Computed values

Calculations on an O atom (neighbours Ga at 1.84 Å (which has 4 O), Zn at 2.00 Å (5 O), Zn at 2.05 Å (4 O), Ga at 2.14 Å (5 O)) in a-InGaZnO (In:Ga:Zn = 2:1:3) (quenched sample no. 7, free of defects) with HSE06 ΔSCF on r2SCAN geometries (remark: not checked against measurements; a learned potential made the glass) yield an O 1s core-level shift (CLS) from the mean O binding energy in the pristine film of -0.46 eV. With HSE06 ΔSCF on r2SCAN+rVV10 geometries, we obtain for an O atom (in C3H8AlO2; bonded to H and Al) of the adsorbed product of the step O-AlMe(OiPr)* + H2O → O-Al(OH)(OiPr)* + CH4 (earlier: AlMe2(OiPr) monomer binds at O-H and loses Me as CH4) on amorphous Ta2O5 with 4.7 OH per nm² (coverage 0.79 per nm²) (remark: not checked against measurements; one small patch, and a learned potential made the glass; the surface is metastable, as it has a lower form; the product may have lower forms) an O 1s chemical shift referenced to the oxygen atom bonded to 2 H in the free H2O molecule of -4.05 eV. Calculations on an O atom (of a hydroxyl; neighbours Ga at 2.01 Å (which has 5 O), In at 2.20 Å (6 O); H at 0.973 Å; 0.97 Å from the defect) at interstitial H (charge -1; as a hydroxyl; nearest metals Ga at 2.4 Å, Ga at 2.6 Å, In at 2.7 Å, Ga at 2.9 Å and In at 2.9 Å) in indium gallium oxide (amorphous, 1 In per 2 Ga) with r2SCAN ΔSCF (remark: a learned potential made the glass; metals trap two of the electrons, and in HSE06 such forms are almost never as stable as charge +1; includes a lasting rearrangement of the glass; without the cell's charged background, about 0.2 eV higher per unit of positive charge) yield an O 1s core-level shift (CLS) from the mean O binding energy in the pristine film of 1.05 eV. Calculations on an O atom (neighbours Zn at 1.98 Å (which has 5 O), In at 2.06 Å (5 O), In at 2.18 Å (5 O); 3.78 Å from the defect) at an O vacancy with one H 4.4 Å away (charge -1; as H on metal; the missing O was bonded to 3 In; the metals nearest to the vacant site are In at 1.5 Å, In at 2.2 Å, Ga at 2.5 Å, In at 2.7 Å and In at 3.5 Å) in a-InGaZnO (In:Ga:Zn = 3:1:2) with HSE06 ΔSCF on r2SCAN geometries (remark: not checked against measurements; a learned potential made the glass; it may ionize in a larger cell; metals trap two of the electrons, and in HSE06 such forms are almost never as stable as charge +1; includes a lasting rearrangement of the glass; without the cell's charged background, about 0.2 eV higher per unit of positive charge) yield an O 1s core-level shift (CLS) from the mean O binding energy in the pristine film of -0.93 eV. With PBEsol ΔSCF on r2SCAN geometries, we obtain for an added O atom (bonded to 4 Ta at 2.02 to 2.12 Å; 3.4 Å into the electrode from the electrode's outer plane) at interstitial O (3.4 Å into the electrode from the electrode's outer plane) in a stack of monoclinic HfO2(001) between TaN(001) electrodes (remark: atoms' shifts narrowly missed their lab check; one small model of the interface; the stack has a lower, rebuilt form; includes a wider rearrangement of the stack; the shift's zero is unsure by a few tenths of an eV; includes this model's interface dipole) a ΔBE(O 1s) vs. the defect-free m-HfO2(001) mean at 3–5.5 Å from the metal of -0.13 eV, an initial-state term of ΔEB(O 1s) relative to the mean EB at 3–5.5 Å from the metal in defect-free monoclinic HfO2(001) of 0.23 eV and a core-hole screening contribution to the O 1s BE shift, referenced to the average over sites 3–5.5 Å from the metal in defect-free m-HfO2(001) of -0.36 eV. Calculations on an O atom (bonded to 2 Si at 1.64 to 1.65 Å with an angle of 157°; 3.5 Å from the defect's centre; 1.8 Å into the amorphous SiO2 from the interface) at a Ge dangling bond (backed by two Ge and one Si) (charge 0; spin moment 1 μB; 0.5 Å into the Si0.25Ge0.75 from the interface) in a stack of unstrained Si0.25Ge0.75(001) with an overlayer of SiO2 with HSE06 ΔSCF (remark: atoms' shifts narrowly missed their lab check; one small model of the interface; the alloy is an ordered stand-in; the mean of any spin-split line) yield an O 1s core-level shift relative to the same atom in the defect-free structure of -0.04 eV. With HSE06 ΔSCF on r2SCAN geometries, we obtain for an O atom (neighbours Ga at 1.81 Å (which has 4 O), Zn at 1.89 Å (4 O), Zn at 1.95 Å (4 O); 2.65 Å from the defect) at interstitial H (charge -1; as H on metal; nearest metals Zn at 1.6 Å, Zn at 1.7 Å, Ga at 2.8 Å, Ga at 3.3 Å and Zn at 3.4 Å) in gallium zinc oxide (amorphous, 1 Ga per 1 Zn) (remark: not checked against measurements; a learned potential made the glass; usually not the lowest form at this charge; includes a lasting rearrangement of the glass; without the cell's charged background, about 0.2 eV higher per unit of positive charge) an O 1s core-level shift (CLS) from the mean O binding energy in the pristine film of -0.37 eV. Calculations on a hydroxyl's O at interstitial H (charge -1; with two electrons trapped on metals) in a-InGaZnO (In:Ga:Zn = 5:1:6) with r2SCAN ΔSCF (remark: a learned potential made the glass; without the cell's charged background, about 0.2 eV higher per unit of positive charge; most sites may ionize in a larger cell; some sites aren't minima in HSE06; most sites include a lasting rearrangement of the glass; most sites are probably less stable than at charge +1) yield an average O 1s binding energy shift of 31 sites with respect to the O average in the defect-free film of 1.09 eV, an O 1s binding energy minus its mean over O atoms in the defect-free film, lowest of 31 sites of 0.04 eV, a XPS binding-energy shift of O 1s from the oxygen average in the defect-free film (highest value among 31 sites) of 2.41 eV, a site-averaged oxygen 1s core-electron binding energy shift (ΔCEBE) for the 6 sites bonded to 2 indium and 1 zinc atoms, relative to the oxygen mean in the defect-free film of 1.27 eV, a mean O 1s binding energy of the 4 sites bound to 1 In, 1 Ga and 1 Zn minus that of all O atoms in the defect-free film of 1.46 eV and a site-averaged oxygen 1s core-electron binding energy shift (ΔCEBE) for the 8 sites bonded to 1 indium and 1 zinc atoms, relative to the oxygen mean in the defect-free film of 0.61 eV. With r2SCAN ΔSCF on HSE06 geometries, we obtain for an O atom (bonded to 1 H at 1.00 Å and 3 Hf at 2.15 to 2.29 Å; bonded to the added H; 3.5 Å into the amorphous HfO2 from the interface) at an O vacancy with added H (charge +3; 2.7 Å into the amorphous HfO2 from the interface) in a stack of a-HfO2 on a-InGaZnO4 (remark: atoms' shifts narrowly missed their lab check; one small model of the interface; includes a wider rearrangement of the stack; atoms move off their sites; the passivant doesn't stay bonded at the defect) an O 1s core-level shift relative to the same atom in the defect-free structure of 1.50 eV. Calculations on an O atom (of a hydroxyl; neighbours In at 2.08 Å (which has 5 O), In at 2.32 Å (6 O), In at 2.39 Å (6 O); H at 1.013 Å; 1.01 Å from the defect) at interstitial H (charge +1; as a hydroxyl; nearest metals Zn at 2.5 Å, In at 2.6 Å, In at 2.6 Å, In at 2.7 Å and In at 3.1 Å) in indium zinc oxide (amorphous, 1 In per 1 Zn) with HSE06 ΔSCF on r2SCAN geometries (remark: a learned potential made the glass; includes a lasting rearrangement of the glass; without the cell's charged background, about 0.2 eV higher per unit of positive charge) yield an O 1s core-level shift (CLS) from the mean O binding energy in the pristine film of 1.36 eV. With HSE06 ΔSCF on r2SCAN geometries, we obtain for Si on La's site next to interstitial H in hexagonal La2O3 in P-3m1 (charge -2, atom: O with 3 La at 2.28 to 2.33 Å, 3.5 Å from the defect) (remark: such values missed their lab check) a ΔEB(O 1s) relative to the same site in the perfect lattice of -0.66 eV and an O 1s binding energy minus its site-averaged value in the defect-free lattice of -0.53 eV. Calculations on an O atom (neighbours Ga at 1.87 Å (which has 4 O), Ga at 1.91 Å (4 O), In at 2.33 Å (6 O), In at 2.37 Å (7 O); 3.96 Å from the defect) at an O vacancy (charge 0; the missing O was bonded to 3 In and 1 Ga; nearest metals In at 2.0 Å, In at 2.1 Å, In at 2.1 Å, Ga at 2.3 Å and Ga at 4.0 Å) in indium gallium oxide (amorphous, 2 In per 1 Ga) with HSE06 ΔSCF on r2SCAN geometries (remark: not checked against measurements; a learned potential made the glass; it may ionize in a larger cell) yield an O 1s core-level shift (CLS) from the mean O binding energy in the pristine film of 0.38 eV.